Task: estimate the r²SCAN result for Ca2Co2RhIr2B4 [Fmmm].
Answer: reflectance at 450 nm 40 %, reflectance at 550 nm 45 %, reflectance at 633 nm 46 % and reflectance at 650 nm 47 %

Q: What does r2SCAN+rVV10 give for PtY<sub>4</sub>TeSe<sub>2</sub> [P2/m, No. 10]?
A: The reflectance at 450 nm is 24 %, the reflectance at 550 nm is 26 %, the reflectance at 633 nm is 27 % and the reflectance at 650 nm is 28 %.